Calculated properties

crystal; space group; theory; bulk modulus [GPa]
Rh3BSb; No. 2; r2SCAN meta-GGA; 194
Bi4Se3; No. 166; r²SCAN+D4; 32
Na4Sn3S8; No. 15; r²SCAN+rVV10; 33
Ag2Al2Se3S; No. 5; r²SCAN+rVV10; 53
SnPOF7; No. 61; r²SCAN+rVV10; 13
Mg2Ni4C; I41/amd; DFT (PBEsol); 146
CaPbTeO6; No. 149; r²SCAN+rVV10; 102
CaCuSeF; No. 129; r2SCAN meta-GGA; 74
La4O4SeS2; No. 38; r2SCAN meta-GGA; 84
V7Ge; No. 229; r2SCAN meta-GGA; 197
Sc5SbTe4; No. 166; r2SCAN meta-GGA; 68
Ti3Mo2Si3; No. 193; r²SCAN+rVV10; 190
AuAl15Bi8As8; No. 5; r²SCAN+rVV10; 59
ZnAlSbTe; No. 25; r²SCAN+rVV10; 53
BaAl4Se7; No. 7; DFT (PBEsol); 31
TaPt2; No. 71; r2SCAN meta-GGA; 277
Sc5S6; No. 12; r²SCAN+rVV10; 89
HgNi3O6; C2/m; r2SCAN meta-GGA; 85
LaMg6Zn2; No. 123; r2SCAN meta-GGA; 46
GaTi7F24; No. 2; r²SCAN+U; 19
6H-Ba3FeRu2O9; -; r2SCAN meta-GGA; 131
NdNi4Si; No. 65; r2SCAN meta-GGA; 159
Mn2Ti3O8; No. 12; r²SCAN+U+rVV10; 160
Sc4HfN5; No. 12; r2SCAN meta-GGA; 226